We ran r²SCAN+rVV10 on SrBi2O(BO3)2 (P6_3/m) and found that its magnetic moment is 0.00 Bohr magnetons per atom. When Zn3TeS2 (Fdd2) is calculated with r²SCAN+rVV10, the magnetic moment is 0.00 Bohr magnetons per atom. When Al2SiTe (Pna2_1) is calculated with r²SCAN+rVV10, the magnetic moment is 0.00 Bohr magnetons per atom. We ran r²SCAN+rVV10 on Zn3BeTe4 (P-43m) and found that its magnetic moment is 0.00 Bohr magnetons per atom. When Ca3Ni2Sn7 (Cmmm) is calculated with GGA-PBEsol, the magnetic moment is 0.00 Bohr magnetons per atom. When CaTe (F-43m) is calculated with HSE06, the magnetic moment is 0.00 Bohr magnetons per atom. When LaIrIn4 (Cmcm) is calculated with r²SCAN+rVV10, the magnetic moment is 0.00 Bohr magnetons per atom. When ZrB12 (Fm-3m) is calculated with r²SCAN, the magnetic moment is 0.00 Bohr magnetons per atom. We ran r²SCAN on W2C (P-31m) and found that its magnetic moment is 0.00 Bohr magnetons per atom. We ran r²SCAN+rVV10 on KCdAuSe2 (Cmme) and found that its magnetic moment is 0.00 Bohr magnetons per atom. When Pb3Sb8 (R-3m) is calculated with r²SCAN+rVV10, the magnetic moment is 0.00 Bohr magnetons per atom. When Ti3Ta2B6 (Cmmm) is calculated with r²SCAN, the magnetic moment is 0.00 Bohr magnetons per atom. We ran r²SCAN+rVV10 on PrZnSbO (P4/nmm) (remark: 4f moments left out) and found that its magnetic moment is 0.00 Bohr magnetons per atom. We ran HSE06+D3 on In2BiAs (I-42d) and found that its magnetic moment is 0.00 Bohr magnetons per atom. When TmB2C2 (P4/mbm) is calculated with r²SCAN (remark: 4f moments left out), the magnetic moment is 0.00 Bohr magnetons per atom. We ran r²SCAN on NaTaN2 (Fd-3m) and found that its magnetic moment is 0.00 Bohr magnetons per atom.